DFT results

The point defect Hf_{i} in monoclinic hafnium oxide (space group P21/c) (N↑ − N↓ equivalent to 1 μB at q = +3 and 0 μB at q = +2) was studied in DFT (r2SCAN) (remark: the host also self-traps holes; such values missed their lab check), where its FWHM at 0 K of the luminescence from hole capture by a centre of charge +2 equals 0.44 eV.